Calculated properties

gaseous SeF, name: selenium monofluoride | ωB97X-D3(BJ) | Se–F distance 1.740 angstrom